First-principles data

Compound  Symmetry  System  Method  Remark  Result
BaSr₂Cd₆N₆  P3̄1m  -  r2SCAN  -  density 6.917 g/cm³; mean distance to the nearest neighbour 2.401 Å; lattice constant a 6.653 Å; lattice constant c 6.708 Å; mean distance from Sr to its 6 nearest neighbours 2.772 Å; mean distance from Ba to its 6 nearest neighbours 2.806 Å
In3Ga5Sb8  P-4m2  Cd substituting for In (site 2 of 2), 1 in 6  TM  doubtful: it includes the strain energy of another functional's geometry  substitution energy 0.39 eV
MnFeNiGa  F4̄3m  -  BEEF-vdW  -  density of states within about 0.4 eV of the Fermi level 0.724 states/eV per atom; spin polarisation near the Fermi level 54.79 %; largest spin moment on one atom 2.828 μB
Mg₄Zn₂CoNiF₁₆  P1̄  -  r2SCAN  -  largest spin moment on one atom 2.766 μB; energy of mixing from Mg2ZnCoF8 and Mg2ZnNiF8 in the P-1 structure 0.192 meV/atom
Ag₂PdF₄  -  (010)-oriented film, about 9 Å thick, orientation given in the ordered crystal's axes, with hydrogen in place of the outermost fluorine  PBEsol  -  calculated band gap 0.72 eV
CdSnPSb  Cc  -  r2SCAN  -  lattice constant a 8.844 Å; lattice constant b 8.854 Å; lattice constant c 7.468 Å; β of the conventional cell 125.3 °
Rh2Te  P31m  neutral Te-on-Rh antisite (4-fold site), 27-atom cell, Rh-rich  r2SCAN  doubtful: a label or description may not fit the structure that was computed  formation energy 2.61 eV
MgZn3S4  P-43m  Bi substituting for S, 1 in 16  r2SCAN  -  net spin moment of the cell 1 μB; largest spin moment on one atom 0.270 μB
Ti4In2C  I41/amd  Nb substituting for Ti (13-fold site), 1 in 16  HSE06  -  density of states within about 0.4 eV of the Fermi level 0.498 states/eV per atom
Ti₃TaAl₂C₂  P3m1  (112̄0) surface, 7.6 Å thin film  PET-OMat-S (machine-learned potential)  -  surface energy 2.41 J/m2
Y₄PdAg₂Ga  R3̄m  -  HSEsol  -  density of states within about 0.4 eV of the Fermi level 0.508 states/eV per atom
Nb₆SnS₈  P3̄  -  GFN1-xTB (tight binding)  -  density of states within about 0.4 eV of the Fermi level 0.951 states/eV per atom
PbZn₂CdSSe₃  Pmm2  -  PBEsol  doubtful: the cell and its end members may not have kept one structure  energy of mixing from PbCd3SSe3 and PbZn3SSe3 in the Pmm2 structure 10.67 meV/atom
Ru₅Ni₂  R3̄m  (101̄1) surface, 11.4 Å thin film  r²SCAN+SOC  -  density of states within about 0.2 eV of the Fermi level 1.276 states/eV per atom
ZrAg2In  Fm-3m  -  PBEsol  -  formation energy -0.19 eV/atom
VPO₅  P4/nmm  nanosheet, 2 layers thick  HSE06+D3  -  electron affinity 5.62 eV
MgCd2Hg2S5  Imm2  neutral Cd vacancy (site 2 of 2), 30-atom cell  GAM  doubtful: the moment doesn't fit the electron count, so bands are partly filled on this k-mesh  net spin moment of the cell 1.592 μB; largest spin moment on one atom 0.187 μB
La3Ag2Zn  P4/mmm  (101) surface, 10.6 Å film  PET-MAD-S 1.6 (machine-learned potential)  -  surface energy 1.00 J/m2
BaMgAl₂Si  Imm2  -  r²SCAN+D3(BJ)  doubtful: it includes the strain energy of another functional's geometry  formation energy -0.29 eV/atom
full-Heusler MnCo₂Ge  -  Ir-on-Mn substitution (IrMn), dopant: Ir, 12.5%  PBEsol  -  lattice constant a 5.676 Å; mean distance from the doped site to its 8 nearest neighbours 2.492 Å; change in volume per atom 1.214 %
In3GeO6  Cmc21  Sn substituting for In (5-fold site), 1 in 12  PBEsol  -  density of states within about 0.4 eV of the Fermi level 0.089 states/eV per atom
MgO₈Cl₂  P2₁/c  N-on-O substitution (NO) (site 4 of 4), on 1 of 32 sublattice sites  r²SCAN+rVV10  -  substitution energy 4.52 eV
LaCe₃Pt₁₆In₄  P4̄3m  -  r²SCAN+rVV10  -  formation energy -0.86 eV/atom
Ta₅Nb₂MoC₈  C2/m  neutral Nb-on-Ta antisite defect (NbTa) (site 2 of 4), 32-atom simulation cell  HSE06  -  density of states within about 0.4 eV of the Fermi level 0.259 states/eV per atom
orthorhombic SrCuO₂  -  Cd-on-Cu substitution (CdCu), on 1 of 8 sublattice sites  PBEsol  -  density of states within about 0.4 eV of the Fermi level 0.215 states/eV per atom
SrAgTeF  P4/nmm  (100) surface, 6.4 Å thin film  r2SCAN  -  surface energy 0.60 J/m2
NbPtGe  P6̄m2  -  LDA  doubtful: it includes the strain energy of another functional's geometry  formation energy -0.52 eV/atom
Na₆CrFeSi₂C₂O₁₄  Pm  -  HISS  not the ground state; doubtful  hole mass (harmonic mean over directions) 1.685 m_e
BaYb₂NiO₅  Immm  -  PBEsol  4f moments left out  net magnetic moment 0.12 μB/atom
Ti₃RhCo₈  P2/m  -  r2SCAN  doubtful: two programs disagree under PBEsol  density of states within about 0.4 eV of the Fermi level 0.706 states/eV per atom; spin polarisation near the Fermi level -86.27 %
BaPd2Ga  P63/mmc  (11-20) surface, 8.8 Å film  PBEsol  -  density of states within about 0.2 eV of the Fermi level 0.499 states/eV per atom
Hf₂NiZnN  P4/nmm  -  MACE-MPA-0 (machine-learned potential)  -  shear modulus (Hill average) 75.22 GPa; Young's modulus (Hill average) 194.9 GPa; elastic constant C11 215.2 GPa; elastic constant C12 132.0 GPa; elastic constant C13 117.9 GPa; elastic constant C33 268.6 GPa